First-principles data

IrLi4O6Zn [C2/m]; r2SCAN meta-GGA; formation energy from the elements: -1.65 eV atom⁻¹
GdLiSn2 [Cmcm]; DFT (PBE); formation energy from the elements: -0.50 eV atom⁻¹
C4IrSc3 [Immm]; DFT (PBE); formation energy from the elements: -0.51 eV atom⁻¹
B2InLaO6 [R-3]; r2SCAN+U; formation energy from the elements: -2.88 eV atom⁻¹
B4Li2Ta [P6/mmm]; r2SCAN meta-GGA; formation energy from the elements: -0.52 eV atom⁻¹
CI3La6N [C2]; r2SCAN+rVV10; formation energy from the elements: -1.10 eV atom⁻¹
GdS3Sc [Pnma]; DFT (PBE); formation energy from the elements: -2.02 eV atom⁻¹
AsKNi2Sn [P3m1]; r2SCAN meta-GGA; formation energy from the elements: -0.18 eV atom⁻¹